[r2SCAN] WC-type VN(11-22): surface energy = 3.36 J/m²
[r2SCAN] Cu2ZnSnSeS3 (P1): energy of formation = -0.55 eV per atom
[r2SCAN+rVV10] TiSeCl(001) (P2_1/m): surface energy = 0.14 J/m²
[r2SCAN+rVV10] La3Nb8O24 (lanthanum niobium oxide) (C2/m): bulk modulus = 192 GPa
[r2SCAN] NiGeSi (F-43m): volume = 14.2 Å³ per atom
[r2SCAN] Y2AlGe3 (yttrium aluminum germanide) (Pnma), (101) surface: surface energy = 0.87 J/m²
[r2SCAN+D4] As2TeSe6 (C2/m): bulk modulus = 36 GPa
[r2SCAN] Dy-Pd-Ga compound Dy2Pd4Ga3 (Cmce): volume = 17.7 Å³ per atom
[r2SCAN] Ni5B3 (I4/mcm), (213) surface, no spin: surface energy = 2.24 J/m²
[r2SCAN] Y2GaSi (Amm2): bulk modulus = 82 GPa
[r2SCAN+rVV10] spinel CdCo2O4: net moment = 0.00 μB per atom
[r2SCAN] C49 TiGe2(010): adsorption energy of whole H2O in r2SCAN = -0.74 eV
[r2SCAN] Dy2Cu2Sn (Cmmm): energy of formation = -0.53 eV per atom
[r2SCAN] U-Ru-In compound U2Ru5In (Pbam): density = 13.75 g/cm³, energy above competing phases = -3 meV/atom, cohesive energy = 5.93 eV/atom, states at Fermi level = 0.70 per eV per atom
[r2SCAN] KSbS2 (C2/c): density-of-states mass of the electrons = 1.46 mₑ, density-of-states mass of the holes = 1.04 mₑ, electrons' least distance to the next band, among the states near their edge = 0.00 eV, electron mass in the lightest direction = 0.44 mₑ, electron mass in the heaviest direction = 4.52 mₑ, distance from the electrons' edge to the other spin's = 0.00 eV
[r2SCAN+rVV10] B3 BeSe(110): surface energy = 0.72 J/m²
[r2SCAN] ScPd6Sn (P4/mmm), (100) surface: surface energy = 1.50 J/m²
[r2SCAN+U] Sc11CrW12O48 (scandium chromium tungsten oxide) (P2/m): volume = 11.6 Å³ per atom
[r2SCAN] Hf3Ta2Ge3 (hafnium tantalum germanide) (P6_3/mcm), (0001) surface: work function = 3.68 eV
[HSE06] thortveitite-type Sc2Ge2O7: calculated least direct gap = 6.37 eV, calculated band gap with spin-orbit coupling = 6.34 eV
[r2SCAN] PbDy4Te3 (lead dysprosium telluride) (Cmmm), (201) surface (remark: on (201), next to Dy): energy of NH3's fragments side by side in r2SCAN = -0.53 eV
[r2SCAN] Er-Cu-Ga compound Er3CuGa3 (C2/m), (100) surface: work function = 2.72 eV
[r2SCAN] Ce2ZrO6 (cerium zirconium oxide) (P-3m1), (0001) surface: surface energy = 0.75 J/m²
[r2SCAN] Hf3Ge (hafnium germanide) (P4_2/n), (121) surface: surface energy = 2.11 J/m²